Calculated properties

With DFT (r2SCAN), we obtain for KHf<sub>2</sub>Ta<sub>7</sub>C<sub>9</sub> (P4/mmm, No. 123) a density of 12.13 g/cm³, an energy above competing phases of 116 meV/atom, a cohesive energy of 7.89 eV/atom and a states at Fermi level of 0.30 per eV per atom.

Calculations on Zr<sub>3</sub>N<sub>4</sub> (C2/c, No. 15) with DFT (r2SCAN) yield a density of 5.75 g/cm³, an energy above competing phases of 62 meV/atom and a cohesive energy of 6.92 eV/atom. As measured, Zr3N4 (phase not stated) has a density of 5.9 g/cm³.

Calculations on Ba<sub>3</sub>Nb<sub>32</sub>VO<sub>56</sub> (P1, No. 1) with DFT (r2SCAN) yield a density of 6.25 g/cm³ and a cohesive energy of 6.81 eV/atom.

With r2SCAN+D4, we obtain for Li<sub>3</sub>Ag<sub>14</sub>GaBr<sub>18</sub> (P31m, No. 157) a density of 5.07 g/cm³ and an energy above competing phases of 102 meV/atom.